HSE06 + spin-orbit coupling run on Ba₂ZnO₃ [C2/c], conduction-band electrons finished: Seebeck coefficient S at T = 900 K and doping concentration 1e+18 cm⁻³ = -533 μV/K, Seebeck coefficient S at T = 900 K and doping concentration 1e+19 cm⁻³ = -338 μV/K, Seebeck coefficient S at T = 900 K and doping concentration 1e+20 cm⁻³ = -172 μV/K, Seebeck coefficient S at T = 900 K and doping concentration 1e+21 cm⁻³ = -88 μV/K
r2SCAN and r2SCAN+rVV10 run on MgSnAsP [Cc] finished: largest component of the Pockels tensor = 3.83 pm/V, maximum n³r = 100 pm/V, max. EO figure of merit n³r/ε_r (ε_r parallel to the field) = 8.92 pm/V
HSE06 + spin-orbit coupling run on IrPTe [P213], holes finished: highest power factor normalised by the relaxation time at 300 K = 17 ×10¹⁰ W/(m K² s), highest power factor normalised by the relaxation time at 600 K = 46 ×10¹⁰ W/(m K² s), highest power factor normalised by the relaxation time at 900 K = 67 ×10¹⁰ W/(m K² s)
r2SCAN run on HgCdTe₂ [P4̄m2], Cd 3d, reference: cadmium, in space group 194 finished: binding energy E_B (E_VBM = 0) = 404.72 eV, core-level binding energy shift = -0.48 eV, initial-state BE shift = -1.15 eV, screening correction to the initial-state core-level shift = 0.68 eV
r2SCAN + spin-orbit coupling run on IrP2 [P21/c], electrons (remark: The undoped crystal's own electrons and holes change the coefficient by 10 μV/K or more up to 10¹⁸ per cm³ at 600 K and up to 10¹⁹ at 900 K, and the second set's often at heavier doping and lower temperature too. Those values, of which some even have their sign reversed, hang on the gap, and on giving electrons and holes the same relaxation time. r2SCAN usually makes a gap too narrow. HSE06 gives these bands a gap of 1.17 eV) finished: highest power factor normalised by the relaxation time at 300 K = 4.2 ×10¹⁰ W/(m K² s), highest power factor normalised by the relaxation time at 600 K = 11 ×10¹⁰ W/(m K² s), highest power factor normalised by the relaxation time at 900 K = 21 ×10¹⁰ W/(m K² s)
HSE06 + spin-orbit coupling run on Cs₂KRhF₆ [Fm3̄m], conduction-band electrons finished: Seebeck coefficient S at T = 300 K and doping concentration 1e+18 cm⁻³ = -712 μV/K, Seebeck coefficient S at T = 300 K and doping concentration 1e+19 cm⁻³ = -514 μV/K, Seebeck coefficient S at T = 300 K and doping concentration 1e+20 cm⁻³ = -317 μV/K, Seebeck coefficient S at T = 300 K and doping concentration 1e+21 cm⁻³ = -130 μV/K
r2SCAN+rVV10 run on Sn₂S₃ [P2₁/m], T = 300 K finished: lattice thermal conductivity = 2.4 W/m·K, isotopically pure κ_ph = 2.4 W/m·K, κ_lat (grain size 100 nm) = 1.7 W/m·K, phonon thermal diffusivity D_ph = 1.5 mm²/s, constant-volume heat capacity = 1.59 MJ/(m³ K), C_v-weighted anharmonic phonon linewidth as % of frequency = 3.1
r2SCAN run on LaCu2Si2 [I4/mmm] finished: pressure dependence ∂ν_i/∂P of the highest-frequency vibration = 6.0 cm-1/GPa, −d ln ω_max/d ln V = 1.90, min. Grüneisen γ (modes ≥ 50 cm-1) = 1.66, bulk modulus = 113 GPa
r2SCAN+rVV10 run on BaSrTeSe [R3m], T = 600 K finished: lattice contribution to the thermal conductivity along a within one grain of size 100 nm = 1.9 W/m·K, intragrain lattice thermal conductivity along b for a grain size of 100 nm = 1.9 W/m·K, lattice contribution to the thermal conductivity along c within one grain of size 100 nm = 2.0 W/m·K
HSE06 + spin-orbit coupling run on 1T-TiS₂, free holes finished: largest ratio of power factor to scattering time at 300 K with a thermopower of at least 100 μV/K in magnitude = 9.9 ×10¹⁰ W/(m K² s)
r2SCAN run on Pb₃(IO₃)₂Cl₄ [C2/c] finished: avg. on-site spring constant k of Pb = 59 N/m, avg. on-site spring constant k of I = 590 N/m, avg. on-site spring constant k of Cl = 41 N/m, avg. on-site spring constant k of O = 201 N/m
r2SCAN+U run on LaCrIrO6 [P-31c] finished: La-projected mean phonon frequency = 107 cm-1, Cr-projected mean phonon frequency = 302 cm-1, Ir-projected mean phonon frequency = 196 cm-1, O-projected mean phonon frequency = 430 cm-1